First-principles data

InGaZnO₄ with an amorphous structure, In atom (neighbours O at 2.09, 2.10, 2.11, 2.11 and 2.18 Å; nearest metal In at 3.05 Å; 2.42 Å from the defect) at an O vacancy (charge +2; the missing O was bonded to 2 In, 1 Ga and 1 Zn; nearest metals Ga at 2.2 Å, Zn at 2.4 Å, In at 2.4 Å, In at 3.0 Å and Zn at 3.4 Å)
functional: r2SCAN ΔSCF
remark: not checked against measurements; a learned potential made the glass; without the cell's charged background, about 0.2 eV higher per unit of positive charge
ΔEB(In 3d) with respect to the pristine-film In average: 0.11 eV